CaAu2Si2 (I4/mmm, no. 139) by TM -> density of states within about 0.2 eV of the Fermi level 0.275 states/eV per atom
La4YSn3 (I4/mcm, no. 140), (101) facet, 8.3 Å thick by HSE06 -> calculated band gap 0.00 eV